According to hybrid DFT (HSE06), the Mo_V defect in VGa₂O₄ (#74) (sublattice concentration 1/4) has an electronic density of states near the Fermi level (within about 0.4 eV) of 0.052 states/eV per atom, a total magnetic moment per cell of 0.026 μ_B and a maximum local spin moment of 2.345 μ_B.
At the DFT (PBEsol) level, a neutral Cu vacancy in CuSnSb2 (I-42d) (32-atom cell) shows an electronic density of states near the Fermi level (within about 0.4 eV) of 0.491 states/eV per atom.
According to DFT (PBEsol), Ga substituting for Zn (4-fold site) in SrAu2Zn2 (Cmme) (1 in 12) has an electronic density of states near the Fermi level (within about 0.4 eV) of 0.430 states/eV per atom.
At the DFT (PBEsol) level, the neutral V_Cr defect in AuInCr₄S₈ (#216) (periodic cell with 28 atoms) shows an electronic density of states near the Fermi level (within about 0.4 eV) of 0.318 states/eV per atom, a DOS spin polarization near EF of 76.47 %, a total magnetic moment per cell of 17.96 μ_B and a maximum local spin moment of 2.717 μ_B.
According to hybrid DFT (HSE06), a neutral Mo interstitial in BaMoO3 (P63/mmc) (40-atom cell) has an electronic density of states near the Fermi level (within about 0.4 eV) of 0.240 states/eV per atom.
According to DFT (r2SCAN), the Zn_Sn defect (6-fold site) in LaRuSn₃ (#107) (sublattice concentration 1/15) has an electronic density of states near the Fermi level (within about 0.4 eV) of 0.468 states/eV per atom.
At the DFT (PBEsol) level, the Sb_Bi defect in Zr₆Bi₂As (#157) (sublattice concentration 1/6) shows an electronic density of states near the Fermi level (within about 0.4 eV) of 0.841 states/eV per atom.
According to hybrid DFT (HSE06), Si substituting for Ge in Ni5CuGe2 (Pbam) (1 in 8) has an electronic density of states near the Fermi level (within about 0.4 eV) of 0.315 states/eV per atom.
At the HISS level, the neutral Nᵢ defect in Sc₄CN (#10) (periodic cell with 24 atoms) shows an electronic density of states near the Fermi level (within about 0.4 eV) of 0.475 states/eV per atom.
According to TASK, Y2CuNi3Ge4 (P-4m2) has an electronic density of states near the Fermi level (within about 0.4 eV) of 0.388 states/eV per atom.
According to LDA (VWN), Ti₂MoCo (#123) has an electronic density of states near the Fermi level (within about 0.4 eV) of 0.978 states/eV per atom and a maximum local spin moment of 0.000 μ_B.
According to DFT (PBEsol), Pd₅Au₂Al (#139) has an electronic density of states near the Fermi level (within about 0.4 eV) of 0.662 states/eV per atom.
At the DFT (PBEsol) level, Zr₂Ru₃NiSi₂Ge (#38) shows an electronic density of states near the Fermi level (within about 0.4 eV) of 0.612 states/eV per atom, a Voigt–Reuss–Hill shear modulus of 70.53 GPa, an E_Hill of 189.8 GPa, a highest phonon frequency at q = 0 for the cell used in the calculation of 426.9 cm⁻¹, a ν (Hill average) of 0.345 and a speed of sound (longitudinal, polycrystalline) of 5.977 km/s.
At the r2SCAN-L level, Cd substituting for Pd (site 4 of 4) in Pd9ZnBi2 (P4/mmm) (5.56% Cd) shows an electronic density of states near the Fermi level (within about 0.4 eV) of 0.397 states/eV per atom.
At the r2SCAN+rVV10 level, the Si_C defect in Ti₃AuC (#221) (sublattice concentration 1/8) shows an electronic density of states near the Fermi level (within about 0.4 eV) of 0.696 states/eV per atom.
At the hybrid DFT (HSE06) level, Mn substituting for Nb (site 3 of 3) in TaNb5Mo6 (C2/m) (1 in 10) shows an electronic density of states near the Fermi level (within about 0.4 eV) of 0.528 states/eV per atom.